Simulation summary

r²SCAN gives P diffusion along the coincidence interface of Rh(111) with N-terminated TiN(111) (matched at 16:13 surface cells, rotated by 13.9°, TiN strained by -0.4% and -0.4%) (remark: this method missed its lab check; an idealized interface) a migration energy of the substitutional phosphorus–rhodium vacancy complex along [1̄01] of 1.13 eV and a migration energy of the substitutional phosphorus–rhodium vacancy complex along [12̄1] of 1.13 eV.